zinc-blende InP (F-43m), Se on P's site next to a vacancy of P, charge +1, spin 1/2, about C1 symmetry, nucleus: In with 3 P at 2.55 to 2.60 Å and 1 In at 3.14 Å, with the most spin
functional: DD-PBE0 on HSE06 geometries
remark: this charge is never the stable one
Voronoi atomic spin population ρ: 0.202 electrons

4H-SiC (P6₃mc), oxygen–sulfur complex (O(C)–S(C)), 4H polytype, charge +1, spin 1/2, on the hexagonal site of C and the hexagonal site of C, about C1 symmetry, nucleus: Si with 3 C at 1.83 to 1.85 Å and 1 S at 2.18 Å, 3.05 Å from the atom with the most spin
functional: DD-PBE0 on HSE06 geometries
remark: probably depends on the cell's size; sensitive to the k-mesh
Voronoi atomic spin population ρ: 0.061 electrons

zinc-blende Si₀.₅Ge₀.₅, manganese interstitial defect (Mnᵢ), an ordered alloy, charge +2, spin 5/2, about Td symmetry, nucleus: Si with 4 Ge at 2.40 Å, 6.07 Å from the atom with the most spin, mean of 12 alike
functional: r²SCAN on HSE06 geometries
Voronoi atomic spin population ρ: 0.007 electrons

zinc-blende GaAs (F-43m), C on As's site next to Ga on As's site, charge 0, spin 1/2, about Cs symmetry, nucleus: As with 4 Ga at 2.45 to 2.47 Å, 4.02 Å from the atom with the most spin, mean of 2 alike
functional: PBEsol on HSE06 geometries
remark: probably depends on the cell's size
Voronoi atomic spin population ρ: 0.057 electrons

anatase TiO2 (I41/amd), Al on Ti's site next to Y on Ti's site, charge -1, spin 1/2, about Cs symmetry, nucleus: Y with 6 O at 2.12 to 2.34 Å, part of the defect, 2.34 Å from the atom with the most spin
functional: r²SCAN on HSE06 geometries
remark: this charge is never the stable one
Voronoi atomic spin population ρ: -0.002 electrons

β-Si₃N₄ (P6₃/m), silver-on-silicon substitution (Ag(Si)), charge -1, spin 1, about Cs symmetry, nucleus: Si with 4 N at 1.69 to 1.74 Å, 3.19 Å from the atom with the most spin, mean of 2 alike
functional: PBEsol on HSE06 geometries
Voronoi atomic spin population ρ: 0.011 electrons

ordered Hf₀.₅Zr₀.₅O₂ (Pc), carbon–tungsten complex (C(O)–W(Hf)), polar orthorhombic phase, Hf and Zr in alternate (001) planes, charge +1, spin 1/2, on the O site with 2 Hf and 1 Zr at a mean 2.11 Å, about C1 symmetry, nucleus: W with 1 C at 1.85 Å and 6 O at 1.99 to 2.28 Å, part of the defect, 1.85 Å from the atom with the most spin
functional: PBEsol on HSE06 geometries
remark: this charge is never the stable one
Voronoi atomic spin population ρ: 0.167 electrons

Si₂N₂O (Cmc2₁), vanadium-on-silicon substitution, charge 0, spin 1/2, about C1 symmetry, nucleus: Si with 1 O at 1.62 Å and 3 N at 1.71 to 1.73 Å, 3.16 Å from the atom with the most spin
functional: r²SCAN on HSE06 geometries
Voronoi atomic spin population ρ: 0.007 electrons